Simulation summary

compound, space group, case, theory, remark, axial hyperfine parameter b of ⁹¹Zr (defined by A∥ = a + 2b) [MHz]
monoclinic ZrO2, P21/c, "Y on Zr's site next to Y on Zr's site, charge -1, spin 1/2, about C1 symmetry, nucleus: Zr with 7 O at 2.06 to 2.24 Å, 2.12 Å from the atom with the most spin", r²SCAN on HSE06 geometries, this charge is never the stable one; the isotropic part lacks core polarization; in a test radical the isotropic part was over 25% off the all-electron value, 0.50